Calculated properties

| compound | functional | remark | substitution energy E_sub (Rh on the Ta site, elemental solid reference states) [eV] | seg. energy (ref. like site at depth 4.6 Å, negative favors this site) [eV] |
|---|---|---|---|---|
| Ta(110) slab with a single Rh-for-Ta substitution at 2.2 Å depth | r2SCAN+rVV10 on rescaled rev-vdW-DF2 geometries | the same calculation in rev-vdW-DF2 missed its lab check on pure metals | -0.97 | 0.46 |